* TcCl3 (space group C2/m): PBEsol+U electronic permittivity 3.91, ionic permittivity 0.78, refractive index 1.98, birefringence 0.415, reflectance below the gap 0.108, electronic polarisability 12.0 Å³ per formula unit
* ferroelectric orthorhombic ZrO2: r²SCAN band gap's slope at 300 K (by vibrations at a fixed lattice) -0.65 meV/K, band gap's zero point shift (by vibrations at a fixed lattice) -525 meV, band gap's shift at 300 K (by vibrations at a fixed lattice) -623 meV
* Sr2Ca2SbAsO (space group I4mm): r2SCAN+rVV10 rms displacement along one axis at 298 K (Sr) 0.103 Å, rms displacement along one axis at 298 K (Ca) 0.091 Å, rms displacement along one axis at 298 K (Sb) 0.085 Å, rms displacement along one axis at 298 K (As) 0.092 Å, rms displacement along one axis at 298 K (O) 0.095 Å
* Sr2Sc2O5 (space group P4/mmm), electron carriers: r2SCAN+SOC highest power factor over relaxation time (300 K) 3.6 ×10¹⁰ W/(m K² s), highest power factor over relaxation time (600 K) 9.8 ×10¹⁰ W/(m K² s), highest power factor over relaxation time (900 K) 17 ×10¹⁰ W/(m K² s)